Calculated properties

r²SCAN gives the Fe4Pt (1 1 0) surface [I4/m, tetragonal] (13.8 Å thick layer) a density of states within about 0.2 eV of the Fermi level of 0.640 states/eV per atom, a spin polarisation near the Fermi level of -58.35 % and a largest spin moment on one atom of 3.256 μB.
r²SCAN+rVV10 gives the La3FeAl3Si2 (10-10) surface [P-62m, hexagonal] (18.3 Å thick layer) a density of states within about 0.2 eV of the Fermi level of 0.447 states/eV per atom.
HSE06 gives the Sr3Cu2In4 (1 1 0) surface [C2/m, monoclinic] (8.6 Å thick layer) (remark: doubtful: the cells may differ in a second way, such as a distortion that only some of them made, so their differences needn't come from the stated change) a density of states within about 0.2 eV of the Fermi level of 0.611 states/eV per atom.
HSE03 predicts that a (11-20) film of PdNi (around 8 Å in thickness) has a density of states within about 0.2 eV of the Fermi level of 0.372 states/eV per atom, a spin polarisation near the Fermi level of -9.47 % and a largest spin moment on one atom of 1.267 μB.
r²SCAN gives the (110) surface of MgTaRh2 [P4/mmm] (8.6 Å film) a density of states within about 0.2 eV of the Fermi level of 0.547 states/eV per atom.
r²SCAN gives the BaRh2Sn (10-10) surface [P63/mmc, hexagonal] (3.9 Å thick layer) a density of states within about 0.2 eV of the Fermi level of 0.978 states/eV per atom.
MS-PBEl gives the La2ScTe2S2 (1 0 0) surface [I4/mmm, tetragonal] (11.9 Å thick layer) (remark: doubtful) a density of states within about 0.2 eV of the Fermi level of 0.443 states/eV per atom.
HSE06 gives the (001) surface of Pt2GeSn [Pmmn] (13.7 Å film) a density of states within about 0.2 eV of the Fermi level of 0.302 states/eV per atom.
r²SCAN predicts that the Hf4CoAg (1 1 0) surface [P4/mmm, tetragonal] (4.5 Å thick layer) has a density of states within about 0.2 eV of the Fermi level of 0.910 states/eV per atom, a spin polarisation near the Fermi level of 20.96 % and a largest spin moment on one atom of 0.964 μB.
r²SCAN+SOC predicts that the Hf3PtAl3Ge2 (10-10) surface [P-62m, hexagonal] (11.7 Å thick layer) has a density of states within about 0.2 eV of the Fermi level of 0.449 states/eV per atom.
r²SCAN predicts that the RhSn4 (1 0 1) surface [P4/nbm, tetragonal] (8.5 Å thick layer) has a density of states within about 0.2 eV of the Fermi level of 0.401 states/eV per atom.
r²SCAN predicts that a (110) film of AgCu3 (film thickness ~8 Å, {100}-oriented with respect to the parent cubic axes) (remark: doubtful) has a density of states within about 0.2 eV of the Fermi level of 0.340 states/eV per atom.
HISS+SOC gives Ni2SnSb [Pmmn] a density of states within about 0.2 eV of the Fermi level of 0.373 states/eV per atom.
HISS gives the (10-10) surface of MgRh3In2 [P-3m1] (7.7 Å film) a density of states within about 0.2 eV of the Fermi level of 0.248 states/eV per atom.
r²SCAN gives the (100) surface of Sr4Sb2N [I4/mmm] (5.0 Å film) (remark: doubtful) a density of states within about 0.2 eV of the Fermi level of 0.952 states/eV per atom.
PBEsol gives the Fe4ZnGa (0 1 0) surface [C2/m, monoclinic] (4.0 Å thick layer) a density of states within about 0.2 eV of the Fermi level of 0.966 states/eV per atom, a spin polarisation near the Fermi level of -33.35 % and a largest spin moment on one atom of 2.444 μB.
r²SCAN+rVV10 predicts that the (010) surface of Ti3CN2 [Cmcm] (12.7 Å film) has a density of states within about 0.2 eV of the Fermi level of 0.355 states/eV per atom.
r²SCAN gives the (001) surface of MoCoGe [Pnma] (3.5 Å film) (remark: doubtful) a density of states within about 0.2 eV of the Fermi level of 0.678 states/eV per atom.
r²SCAN predicts that the La3RhPt2Sn3 (10-10) surface [P-62m, hexagonal] (19.7 Å thick layer) has a density of states within about 0.2 eV of the Fermi level of 0.383 states/eV per atom.
PBEsol predicts that the MnAl3 (1 0 0) surface [P42/mnm, tetragonal] (15.5 Å thick layer) has a density of states within about 0.2 eV of the Fermi level of 0.462 states/eV per atom, a spin polarisation near the Fermi level of 27.89 % and a largest spin moment on one atom of 2.476 μB.
r²SCAN+D4 predicts that the SrLa2 (10-11) surface [P-3m1, trigonal] (12.4 Å thick layer) has a density of states within about 0.2 eV of the Fermi level of 1.579 states/eV per atom.
PBEsol gives the (100) surface of Hf2In4Ga [P4/mbm] (15.0 Å film) a density of states within about 0.2 eV of the Fermi level of 0.709 states/eV per atom.
r²SCAN+SOC predicts that the Hf2Au3 (1 0 0) surface [P4/nmm, tetragonal] (3.5 Å thick layer) has a density of states within about 0.2 eV of the Fermi level of 0.755 states/eV per atom.
r²SCAN+D3(BJ)-ATM gives the Ti2Ru (0 1 0) surface [Cmcm, orthorhombic] (19.8 Å thick layer) a density of states within about 0.2 eV of the Fermi level of 0.921 states/eV per atom.